| Crystal | Symmetry | Theory | Volume per atom [Å^3/atom] |
|---|---|---|---|
| Ti6Ga2N | Fm-3m, No. 225 | MACE-MPA-0 (machine-learned potential) | 15.0 |